Simulation summary

In4AlP2Sb3 (R3m), +2.25% biaxial strain in the (0001) plane, other dimensions held by MACE-MPA-0 (machine-learned potential) => energy relative to the unstrained cell 10.21 meV/atom, mean in-plane stress, positive in tension 2.276 GPa
Hf<sub>2</sub>YLaO<sub>7</sub> (Imma), biaxially strained by -1% in the (100) plane by SevenNet-l3i5 (machine-learned potential) => energy relative to the unstrained cell 2.792 meV/atom, mean in-plane stress, positive in tension -3.243 GPa